* vertical stack of GaSe-type monolayer GaTe (top) and polar monolayer α-In2Se3 (bottom), 1×1 on 1×1 cells, the polar layer strained to fit, the polar layer's dipole towards GaSe-type GaTe, which lies on its fourfold side: optB86b-vdW (remark: not checked against measurements) conduction band edge of GaSe-type GaTe relative to the vacuum below the polar layer -5.368 eV